| Compound | Space group | Theory | Remark | Result |
|---|---|---|---|---|
| Sr3Co2O6 | Imm2 | r2SCAN linear response, Monte Carlo | - | Néel temperature by linear response 351 K |
| TiNi2Cd | Fm-3m | DFT (r2SCAN) | - | volume 13.7 Å³/atom |
| Sc5Fe3Li6S14 | No. 156 | DFT (r2SCAN) | the magnetic order is undecided | net moment 0.15 μB/atom |
| rock-salt PrN | No. 225 | DFT (r2SCAN) | 4f moments left out | net moment 0.00 μB/atom |